At the DD-r2SCANH with spin-orbit coupling level, LiSr2Be(B2O5)(BO3) (P21/c) shows a lowest direct band-to-band transition energy minus band gap in DD-r2SCANH of 0.06 eV.
According to DD-r2SCANH with spin-orbit coupling, CaSnN2 (P63/mmc) has a lowest direct band-to-band transition energy minus band gap in DD-r2SCANH of 0.00 eV.
At the DD-r2SCANH with spin-orbit coupling level, BeUO4 (I41/amd) shows a lowest direct band-to-band transition energy minus band gap in DD-r2SCANH of 0.00 eV.
According to DD-r2SCANH with spin-orbit coupling, Tl2Ba3I8 (C2) has a lowest direct band-to-band transition energy minus band gap in DD-r2SCANH of 0.14 eV.
According to DD-r2SCANH with spin-orbit coupling, Na4BaP2 (R-3m) has a lowest direct band-to-band transition energy minus band gap in DD-r2SCANH of 0.01 eV.
According to DD-r2SCANH with spin-orbit coupling, As2S3 (P21) has a lowest direct band-to-band transition energy minus band gap in DD-r2SCANH of 0.00 eV.
According to DD-r2SCANH with spin-orbit coupling, RbCuBr2 (I4/mcm) has a lowest direct band-to-band transition energy minus band gap in DD-r2SCANH of 0.42 eV.
At the DD-r2SCANH with spin-orbit coupling level, Sr2LaAlO5 (Fmmm) shows a lowest direct band-to-band transition energy minus band gap in DD-r2SCANH of 0.08 eV.
At the DD-r2SCANH with spin-orbit coupling level, Ac2O2Te (Amm2) shows a lowest direct band-to-band transition energy minus band gap in DD-r2SCANH of 0.17 eV.
According to DD-r2SCANH with spin-orbit coupling, Ba2MgTeO6 (Fm-3m) has a lowest direct band-to-band transition energy minus band gap in DD-r2SCANH of 0.00 eV.
At the DD-r2SCANH with spin-orbit coupling level, spinel HgAl2S4 shows a lowest direct band-to-band transition energy minus band gap in DD-r2SCANH of 0.00 eV.
At the DD-r2SCANH with spin-orbit coupling level, Sr2BiVO6 (Cmc21) shows a lowest direct band-to-band transition energy minus band gap in DD-r2SCANH of 0.01 eV.
According to DD-r2SCANH, VO2F·H2O (Cm) has a lowest direct band-to-band transition energy minus band gap in DD-r2SCANH of 0.76 eV.
According to DD-r2SCANH with spin-orbit coupling, KNa(IO3)2 (Pc) has a lowest direct band-to-band transition energy minus band gap in DD-r2SCANH of 0.00 eV.
At the DD-r2SCANH with spin-orbit coupling level, CdRh2O4 (Fd-3m) shows a lowest direct band-to-band transition energy minus band gap in DD-r2SCANH of 0.00 eV.
According to DD-r2SCANH with spin-orbit coupling, PbBi2CdO6 (R3) has a lowest direct band-to-band transition energy minus band gap in DD-r2SCANH of 0.04 eV.
According to DD-r2SCANH with spin-orbit coupling, Sr2MgMoO6 (I4/m) has a lowest direct band-to-band transition energy minus band gap in DD-r2SCANH of 0.02 eV.
At the DD-r2SCANH with spin-orbit coupling level, CaLaO(BO3) (R3) shows a lowest direct band-to-band transition energy minus band gap in DD-r2SCANH of 0.02 eV.
At the DD-r2SCANH with spin-orbit coupling level, Ba3SrN2F2 (Cm) shows a lowest direct band-to-band transition energy minus band gap in DD-r2SCANH of 0.01 eV.
According to DD-r2SCANH with spin-orbit coupling, hexagonal YAlO3 has a lowest direct band-to-band transition energy minus band gap in DD-r2SCANH of 0.36 eV.
According to DD-r2SCANH with spin-orbit coupling, Cs4SnSiP4 (P-42m) has a lowest direct band-to-band transition energy minus band gap in DD-r2SCANH of 0.41 eV.
At the DD-r2SCANH level, Mg2PCl (I-42d) shows a lowest direct band-to-band transition energy minus band gap in DD-r2SCANH of 0.26 eV.
At the DD-r2SCANH with spin-orbit coupling level, GeF3 (P21/c) shows a lowest direct band-to-band transition energy minus band gap in DD-r2SCANH of 0.00 eV.
According to DD-r2SCANH with spin-orbit coupling, AcAsO4 (I41/a) has a lowest direct band-to-band transition energy minus band gap in DD-r2SCANH of 0.00 eV.